First-principles data

| Formula | Case | Functional | Remark | net Bader charge of H [e] |
|---|---|---|---|---|
| H_O in low-density a-InGaZnO$_{4}$ (5.53 g/cm³) | q = 0, H–Ga = 1.55 Å, nearest O at 2.73 Å from H | r²SCAN | a learned potential made the glass | -0.38 |